DFT results

At the PET-OMAD-S (machine-learned potential) level, a (101̄0) slab of TiMoN₂ (space group P3̄m1, no. 164) (5.0 Å thick film) shows an E_surf of 1.78 J/m^2.
At the PBE0 level, the point defect Fe_Ti in BaPbTi₂O₆ (space group Imm2, no. 44) (12.5% Fe substitution) (remark: doubtful) shows a calculated largest Eg near the Fermi energy of 1.866 eV.